## a-HfO2/a-InGaZnO4 stack, model's 11 In atoms bonded to six O in the amorphous InGaZnO4 in a stack
PBEsol on HSE06 geometries results
remark: atoms' shifts narrowly missed their lab check; one small model of the interface
mean initial-state In 3d BE shift vs. the mean line inside the a-InGaZnO4: -0.08 eV
minimum initial-state In 3d core-level shift relative to the mean line inside the amorphous InGaZnO4: -0.28 eV
maximum initial-state In 3d XPS chemical shift, measured from the mean peak position inside the amorphous InGaZnO4: 0.08 eV